{"formula": "OH-terminated wz-CoO(0001), 5.7 bridge-bonded OH per nm², a model for cobalt's native oxide", "case": "HfCl4 adsorbed on a full inhibitor layer of 3-hexyne (bound by hexyne + H* → C6H11*; 2.8 per nm²), less one molecule per cell,, slab cell with a surface area of 1.40 nm²", "xc": "transition-state theory on r²SCAN+rVV10", "remark": "not checked against measurements; with estimated vibrations", "Arrhenius E_a for molecular desorption at 250 °C [eV]": 3.02, "log10 A (s⁻¹), molecular desorption, 250 °C": 17.9, "log10 of the molecular desorption rate constant in s⁻¹ at 150 °C": -18.0, "log10 of the molecular desorption rate constant in s⁻¹ at 250 °C": -11.1, "log10 of the molecular desorption rate constant in s⁻¹ at 350 °C": -6.5}
{"formula": "aminated monoclinic HfO2(001) with 3.8 × 10¹⁴ cm⁻² bridging NH2 and 3.8 × 10¹⁴ cm⁻² bridging OH", "case": "MoCl5 adsorbed, slab cell with a surface area of 1.06 nm²", "xc": "transition-state theory on optB88-vdW//r²SCAN+rVV10", "remark": "not checked against measurements; the adsorbed molecule has a nearly broken bond; the slab has a lower form", "Arrhenius E_a for molecular desorption at 250 °C [eV]": 1.63, "log10 of the molecular desorption rate constant in s⁻¹ at 150 °C": -0.9, "log10 of the molecular desorption rate constant in s⁻¹ at 250 °C": 2.9, "log10 of the molecular desorption rate constant in s⁻¹ at 350 °C": 5.4, "log10 of the molecular desorption rate constant in s⁻¹ at 450 °C": 7.2}
{"formula": "low-cristobalite SiO2(101) carrying 4.9 surface-bound OCH3 species per nm²", "case": "HfCl4 adsorbed, slab cell with a surface area of 1.63 nm²", "xc": "transition-state theory on ωB97M-V//r²SCAN+rVV10", "remark": "not checked against measurements", "Arrhenius E_a for molecular desorption at 250 °C [eV]": 1.11, "log10 of the molecular desorption rate constant in s⁻¹ at 150 °C": 3.8, "log10 of the molecular desorption rate constant in s⁻¹ at 250 °C": 6.4, "log10 of the molecular desorption rate constant in s⁻¹ at 350 °C": 8.1, "log10 of the molecular desorption rate constant in s⁻¹ at 450 °C": 9.3}
{"formula": "clean TiN(100)", "case": "RuO4 adsorbed on a full inhibitor layer of 2,2,6,6-tetramethyl-3,5-heptanedione (enol) (bound by Hthd → C11H19O2* + ½ H2; 1.7 per nm²), slab cell with a surface area of 1.78 nm²", "xc": "transition-state theory on optB88-vdW//r²SCAN+rVV10", "remark": "not checked against measurements; its electronic state is in doubt; with estimated vibrations", "Arrhenius E_a for molecular desorption at 250 °C [eV]": 6.09, "log10 of the molecular desorption rate constant in s⁻¹ at 150 °C": -54.7, "log10 of the molecular desorption rate constant in s⁻¹ at 250 °C": -40.8, "log10 of the molecular desorption rate constant in s⁻¹ at 350 °C": -31.4}
{"formula": "bare (110) face of tungsten", "case": "tetrakis(dimethylamido)hafnium adsorbed on a full inhibitor layer of dichlorodimethylsilane (bound by SiMe2Cl2 → SiC2H6* + 2 Cl*; 2.0 per nm²), slab cell with a surface area of 1.48 nm²", "xc": "transition-state theory on r²SCAN+rVV10", "remark": "not checked against measurements; the inhibitors move aside, over an unknown barrier; with estimated vibrations", "Arrhenius E_a for molecular desorption at 250 °C [eV]": 0.74, "log10 A (s⁻¹), molecular desorption, 250 °C": 19.1, "log10 of the molecular desorption rate constant in s⁻¹ at 150 °C": 10.2, "log10 of the molecular desorption rate constant in s⁻¹ at 250 °C": 11.9, "log10 of the molecular desorption rate constant in s⁻¹ at 350 °C": 13.1}
{"formula": "bare Ru(0001)", "case": "TiBr4 adsorbed on a full inhibitor layer of butanethiol (bound by BuSH → C4H9S* + ½ H2; 5.7 per nm²), 1.57 nm² cell", "xc": "transition-state theory on rev-vdW-DF2//r²SCAN+rVV10", "remark": "not checked against measurements; with estimated vibrations", "Arrhenius E_a for molecular desorption at 400 °C [eV]": 0.50, "log10 of the molecular desorption rate constant in s⁻¹ at 250 °C": 11.9, "log10 of the molecular desorption rate constant in s⁻¹ at 400 °C": 13.0}
{"formula": "Al2O3 (amorphous, 7.2 surface F per nm²)", "case": "bis(ethylcyclopentadienyl)ruthenium adsorbed, slab cell with a surface area of 1.11 nm²", "xc": "transition-state theory on ωB97M-V//r²SCAN+rVV10", "remark": "not checked against measurements; one patch of a glass that a learned potential made; the slab has a lower form", "Arrhenius E_a for molecular desorption at 250 °C [eV]": 1.20, "log10 of the molecular desorption rate constant in s⁻¹ at 150 °C": 3.4, "log10 of the molecular desorption rate constant in s⁻¹ at 250 °C": 6.1, "log10 of the molecular desorption rate constant in s⁻¹ at 350 °C": 8.0, "log10 of the molecular desorption rate constant in s⁻¹ at 450 °C": 9.3}
{"formula": "bare (110) face of molybdenum", "case": "Mo(CO)6 adsorbed on a full inhibitor layer of iodoethane (bound by EtI → C2H5* + I*; 2.6 per nm²), less one molecule per cell,, slab cell with a surface area of 1.54 nm²", "xc": "transition-state theory on r²SCAN+rVV10", "remark": "not checked against measurements; it binds more strongly between the inhibitors; with estimated vibrations", "Arrhenius E_a for molecular desorption at 250 °C [eV]": 0.78, "log10 A (s⁻¹), molecular desorption, 250 °C": 20.5, "log10 of the molecular desorption rate constant in s⁻¹ at 150 °C": 11.2, "log10 of the molecular desorption rate constant in s⁻¹ at 250 °C": 13.0}
{"formula": "bare (100) face of copper", "case": "MoCl5 adsorbed on a full inhibitor layer of aniline (bound by aniline → C6H6N* + ½ H2; 3.9 per nm²), less one molecule per cell,, slab cell with a surface area of 1.01 nm²", "xc": "transition-state theory on optB88-vdW//r²SCAN+rVV10", "remark": "not checked against measurements; the inhibitors move aside, over an unknown barrier; with estimated vibrations", "Arrhenius E_a for molecular desorption at 400 °C [eV]": 3.13, "log10 of the molecular desorption rate constant in s⁻¹ at 250 °C": -12.6, "log10 of the molecular desorption rate constant in s⁻¹ at 400 °C": -5.9, "log10 of the molecular desorption rate constant in s⁻¹ at 550 °C": -1.6}
{"formula": "β-Si3N4(0001) with 6.0 OH and 6.0 NH per nm², carrying the product of O-H* + Mo(PhEt)2 → O-Mo(PhEt)(PhEt·H)*", "case": "H2 adsorbed, 1.50 nm² cell", "xc": "transition-state theory on HSE06-D3(BJ)//r²SCAN+rVV10", "remark": "not checked against measurements; the reference surface relaxed to a lower form; the slab has a lower form", "Arrhenius E_a for molecular desorption at 250 °C [eV]": 0.00, "log10 of the molecular desorption rate constant in s⁻¹ at 150 °C": 12.7, "log10 of the molecular desorption rate constant in s⁻¹ at 250 °C": 12.8, "log10 of the molecular desorption rate constant in s⁻¹ at 350 °C": 12.7, "log10 of the molecular desorption rate constant in s⁻¹ at 450 °C": 12.7}